crystal	case	method	remark	result
C_O + H near the interface of amorphous HfO2 on amorphous InGa3Zn2O8	within non-crystalline HfO2, 0.1 Å from interface no. 1	HSE06 hybrid DFT	one site in one model; one charge is only metastable; the glass itself may hold the carrier; includes a wider rearrangement of the stack; its depth differs with its charge; this method missed its lab check	+5/+1 trap level above the valence band edge of amorphous InGa3Zn2O8 3.29 eV; +1/-1 trap level above the valence band edge of amorphous InGa3Zn2O8 3.75 eV
C on O's site with added H near the interface of amorphous Al2O3 on amorphous InGa3Zn2O8	1.8 Å into the amorphous InGa3Zn2O8 from interface 1	HSE06 hybrid DFT	one site in one model; one charge is only metastable; the passivant doesn't stay bonded at the defect; includes a wider rearrangement of the stack; an unsure charge correction; its depth differs with its charge; this method missed its lab check	+5/+4 trap level above the valence band edge of amorphous InGa3Zn2O8 4.11 eV; +3/+2 trap level above the valence band edge of amorphous InGa3Zn2O8 4.06 eV